Computed values

| crystal | symmetry | case | theory | remark | result | lab value |
|---|---|---|---|---|---|---|
| Sb4SeTe5 | Cm, monoclinic | I_Te (site 3 of 5), sublattice concentration 1/15 | HSE06+D3(BJ) | doubtful: it includes the strain energy of another functional's geometry | energy of substitution 0.01 eV | - |
| Mn3CuO4 | Fmmm, orthorhombic | - | WC | - | magnetization M 1.31 μB/atom | - |
| 1T-PtSe2 | P-3m1 | - | rev-vdW-DF2 | - | lattice constant a 3.784 Å; length of lattice vector c 4.980 Å; volumetric mass density 9.493 g/cm³; mean nearest-neighbour distance 2.539 Å; average spacing between neighboring layers 4.980 Å | a = 3.732, c = 5.072 Å (CdI2 type), density 9.53 g/cm³ |
| Ag2SiTe3 | P21/c | (010) surface, 3.6 Å film | DFT (PBEsol) | - | electron affinity χ 3.81 eV | - |
| FeCoNiAl | F-43m, cubic | neutral Co_Al, 32-atom simulation cell | rMS-RPBEl | doubtful | total magnetization of the cell 42.46 μB | - |
| L12 Ni3Sn | - | Be_Ni, sublattice concentration 1/24 | hybrid DFT (HSE06) | - | energy of substitution -0.19 eV | - |
| TaWGe(10-10) surface | P-62m, hexagonal | slab thickness = 18.3 Å | DFT (r2SCAN) | - | γ_surf 2.54 J/m2 | - |
| CaRuGa2 | Pnma | (100) surface, 7.3 Å film | DFT (r2SCAN) | - | electronic DOS in a window of about ±0.2 eV centered on the Fermi energy 0.483 states/eV per atom | - |
| BaAu4Bi | F-43m, cubic | Ag_Au, sublattice concentration 1/16 | r2SCAN+SOC | - | electronic DOS in a window of about ±0.4 eV centered on the Fermi energy 0.335 states/eV per atom | - |
| Ti5Ru4Al(101) surface | P4/mmm, tetragonal | slab thickness = 12.0 Å | DFT (r2SCAN) | - | γ_surf 2.74 J/m2 | - |
| SnSi4C2Ge3(100) surface | Imm2, orthorhombic | slab thickness = 5.2 Å | DFT (PBEsol) | - | electronic DOS in a window of about ±0.2 eV centered on the Fermi energy 0.364 states/eV per atom | - |
| y-Y2Si2O7 | - | Se_Si (site 2 of 2), sublattice concentration 1/8 | DD-r2SCANH | - | calculated largest energy gap near the Fermi level 8.232 eV; calculated energy separation between the highest filled and lowest empty states 8.232 eV | - |